Simulation summary

Formula, Space group, System, Method, Mass-weighted displacement ΔQ between the charge states (+2/+1) [amu^½ Å], Largest displacement of an atom between the charge states (+2/+1) [Å]
bixbyite indium sesquioxide, "Ia-3, No. 206", "rhodium-for-indium substitution (RhIn), on the In site with 6 O neighbours at a mean 2.18 Å, net spin 2 μB at charge +2 and 1 μB at charge +1", r²SCAN, 1.40, 0.10